DFT results

Cd3Hg2S2Te3 (space group Cm), -1.5% biaxial strain in the (001) plane
functional: r²SCAN
remark: doubtful: it includes the strain energy of another functional's geometry
energy relative to the unstrained cell: 8.417 meV/atom